[r²SCAN, against HSE06's band edges] Be₁₂GeSi₈B₃C₉N₃ (P6₃cm), H interstitial (Hᵢ): formation energy of interstitial H⁺ with the Fermi level at the valence band maximum = 2.50 eV